Computed values

rutile (TiO₂), molybdenum replacing titanium, charge +1, spin 1/2, about Cs symmetry, nucleus: Ti with 6 O at 1.94 to 2.01 Å, 3.6 Å from the atom with the most spin, mean of 2 alike; DFT-HSE06 (remark: hardly checked against measurements for such a metal; its structure isn't quite that of the measured centre); ⁴⁷Ti principal hyperfine coupling constant (smallest in magnitude): -3.18 MHz; principal value of A(⁴⁷Ti) with the second-largest magnitude: -3.20 MHz; ⁴⁷Ti principal hyperfine coupling constant (largest in magnitude): -4.66 MHz; core spin-polarisation contribution to the ⁴⁷Ti Fermi contact term: 0.70 MHz